First-principles data

Compound; Symmetry; Case; Theory; Remark; Result
(101) face of alpha-cristobalite SiO2 carrying 4.9 hydroxyls per square nanometre as single silanols; -; "N atom (in C8H26N4Zr; bonded to H, 2 C and Zr) of reacted Zr(NMe2)4 (turned into C8H26N4Zr (with H2 from the slab, on O)), areal coverage of 0.61 per square nanometer"; HSE06 ΔSCF on r2SCAN+rVV10 geometries; "not checked against measurements; other products may be lower"; N 1s core-electron binding energy shift (ΔCEBE) from N attached to 2 C and one Zr in gaseous Zr(N(CH3)2)4 2.92 eV
CF2C(O)CHC(CF3)O(ads) → CF3C(O)CHC(CF)O(ads) + F(ads) on the Ru(0001) surface; -; -; harmonic transition-state theory on r2SCAN+rVV10//rev-vdW-DF2; the same calculation in rev-vdW-DF2 missed its lab check on barriers; "log10 of the rate constant of the forward reaction in s⁻¹ at 200 °C 8.4; log10 of the rate constant of the forward reaction in s⁻¹ at 300 °C 9.2; log10 of the rate constant of the forward reaction in s⁻¹ at 400 °C 9.7; log10(k_rev/s⁻¹) at 300 °C, per site at unit coverages 4.0"
a-InGaZnO4 at a low density of 5.24 g/cm³; -; "O atom (bonded to 2 Ga and 2 Zn; 2.85 Å from the defect) at an O vacancy holding one H (charge -1; as H on metal; the missing O was bonded to 2 Ga and 1 Zn; nearest metals Ga at 1.8 Å, Zn at 2.0 Å, Ga at 2.8 Å, Zn at 3.1 Å and Zn at 3.6 Å)"; HSE06 on r2SCAN geometries; "such values missed their lab check; a learned potential made the glass; it may ionize in a larger cell; metals trap two of the electrons, and in HSE06 such forms are almost never as stable as charge +1"; ¹⁷O NMR quadrupolar coupling parameter C_Q 2.36 MHz
monoclinic HfO2; P21/c; As on O's site, on the O site with 4 Hf neighbours at a mean 2.20 Å, net spin 1 μB at charge +4 and 0 μB at charge +3; HISS; "it has rearranged away from the named sites; one charge is never the lowest (negative U); an unsure charge correction; this method missed its lab check"; "transition level ε(+4/+3) measured from the VBM 1.96 eV; transition level ε(+4/+3) measured down from the CBM 4.61 eV"
O solute at the Σ19(116)[1-10] symmetric tilt GB in bcc Mo; -; interstitial, 1.63 solute atoms/nm²; LAK + Landauer transport; "the same calculation in r2SCAN missed its lab check on pure metals' clean boundaries; may not be converged"; "RA_doped − RA_clean 0.071 fΩ m²; resistance-area product 0.968 fΩ m²; average electron reflection coefficient 53.5 %; conductance per area from the Landauer formula 0.5529 ×10¹⁵ S/m²"
bare Si(100), with buckled dimers (p(2×2)); -; N atom (bonded to 2 C and Si, and to Si of the surface) of intact adsorbed SiH3(NEt2), coverage 0.85 per nm²; PBEsol ΔSCF on r2SCAN+rVV10 geometries; "its lab check passed, but had no case like this; at best metastable, as a reacted form is lower"; N 1s core-level binding energy (CLBE, from the surface's pre-adsorption vacuum level, aligned to one measured peak) 404.94 eV
ferroelectric o-phase (Pca21) Hf0.5Zr0.5O2 (111) layer between two grounded Ru (0001) contacts; -; 6 cation planes thick, ordered alloy, hcp Ru strained to fit the film, abrupt single-domain model, polarization counted from cubic fluorite, with Nb in place of all the outermost cations and 1/2 O added for each outermost cation at its top interface, polarized toward the top interface, at the interface that the polarization points away from; r2SCAN+rVV10; "not checked against measurements; the film became distorted at an interface"; "areal density of contacts between oxygen in the film and ruthenium in the electrode 11.0 per nm²; min. contact length (film O to electrode Ru) 1.98 Å; average O(film)–Ru(electrode) contact distance 2.17 Å; areal density of contacts between zirconium in the film and ruthenium in the electrode 17.7 per nm²; min. contact length (film Zr to electrode Ru) 2.95 Å; average Zr(film)–Ru(electrode) contact distance 3.44 Å"
gaseous phosphorus pentafluoride (PF5); -; P atom (bonded to 5 F), one molecule in free space; PBEsol ΔSCF on r2SCAN+rVV10 geometries; -; "P 2p3/2 core ionization energy (vacuum-level reference, calibrated using one measured peak) 144.01 eV; P 2p3/2 binding energy shift relative to P bonded to 3 H in gas-phase PH3 6.97 eV"